Calculated properties

Task: estimate the DFT (r2SCAN) result for TbNbO4 (space group P2/c) (remark: 4f moments left out).
Answer: magnetic moment 0.00 μ_B/atom